Calculated properties

Ti2AlC (space group P63/mmc), interstitial Ir | r2SCAN | local magnetic moment on Ir: 0 Bohr magnetons | trace of the relaxation volume tensor: 9.3 Å³ | shortest iridium-aluminum distance: 2.34 Å | shortest iridium-titanium distance: 2.62 Å